First-principles data

(0001)-oriented Ca$_2$NBr surface (space group R$\bar{3}$m) | r2SCAN (remark: may be polar) | surface energy γ: 1.4 J/m2